Task: estimate the HSE06 on r2SCAN geometries result for GaAs (F-43m) with Ge on 3.12% of the Ga sites (6.9×10²⁰ cm⁻³) (periodic array of neutral dopants, at the undoped r2SCAN lattice, no spin-orbit coupling) (remark: not checked against measurements).
Answer: M_rms·V_cell for dopant scattering of electrons (q = 0.96 Å⁻¹, states 0.42 eV from Ec) 140 eV Å³

Task: estimate the HSE06 on r2SCAN geometries result for GaAs:Te (F-43m, N_Te = 6.9×10²⁰ cm⁻³, 3.12% of As sites) (periodic dopants in charge state q = 0, undoped lattice parameters from r2SCAN, w/o SOC) (remark: not checked against measurements).
Answer: M_rms·V_cell for dopant scattering of electrons (q = 0.96 Å⁻¹, states 0.42 eV from Ec) 38 eV Å³

Q: What does TASK on r2SCAN geometries give for lutetium-doped R3m InGaZnO4 with a dopant concentration of 1.4×10²¹ cm⁻³ (11.1% of the indium sites) (Ga and Zn on separate crystal planes, periodically arranged neutral dopants, cell fixed to the undoped r2SCAN one, spin-orbit interaction omitted) (remark: not checked against measurements)?
A: The M_rms·V_cell for dopant scattering of electrons (q = 0.73 Å⁻¹, states 1.51 eV from Ec) is 38 eV Å³.

Task: estimate the TASK on r2SCAN geometries result for ZnO (P63mc) with In on 6.25% of the Zn sites (2.6×10²¹ cm⁻³) (periodic array of neutral dopants, at the undoped r2SCAN lattice, no spin-orbit coupling) (remark: not checked against measurements).
Answer: M_rms·V_cell for dopant scattering of electrons (q = 0.60 Å⁻¹, states 1.05 eV from Ec) 110 eV Å³

Q: What does HSE06 on r2SCAN geometries give for 7.6×10²⁰ cm⁻³ Sn-doped SiC (polytype 3C, F-43m, C-site dopant fraction 1.56%) (periodic dopants in charge state q = 0, undoped lattice parameters from r2SCAN, w/o SOC) (remark: not checked against measurements)?
A: The M_rms·V_cell for dopant scattering of electrons (q = 1.44 Å⁻¹, states 0.00 eV from Ec) is 92 eV Å³.

Q: What does TASK on r2SCAN geometries give for Si3Ge in the P-4m2 structure with 0.694% substitution of Si by Sb (2.5×10²⁰ cm⁻³) (ordered alloy, periodic array of neutral dopants, site beside 2 Si and 2 Ge, at the undoped r2SCAN lattice, site symmetry mm2, no spin-orbit coupling) (remark: not checked against measurements; another form is close in energy, and other methods may prefer it)?
A: The M_rms·V_cell for dopant scattering of electrons (q = 0.38 Å⁻¹, states 0.18 eV from Ec) is 13 eV Å³.

Q: What does HSE06 on r2SCAN geometries give for Tl-substituted InAs (F-43m, 3.12% Tl occupancy on the In site, 5.6×10²⁰ cm⁻³) (regular array of uncharged dopant atoms, r2SCAN+rVV10-optimized cell of the undoped host, spin-orbit effects omitted) (remark: not checked against measurements)?
A: The M_rms·V_cell for dopant scattering of electrons (q = 0.90 Å⁻¹, states 1.27 eV from Ec) is 54 eV Å³.

Task: estimate the HSE06 on r2SCAN geometries result for β-Ga2O3 (C2/m) with 4.17% Nb occupancy of the Ga sublattice (N_Nb = 1.6×10²¹ cm⁻³) (neutral dopant in a periodic supercell, site coordinated by 6 O, undoped r2SCAN lattice parameters, Cs site symmetry, without SOC) (remark: not checked against measurements; dopant states pin the Fermi level, so the carrier count is an estimate).
Answer: M_rms·V_cell for dopant scattering of electrons (q = 0.67 Å⁻¹, states 1.21 eV from Ec) 61 eV Å³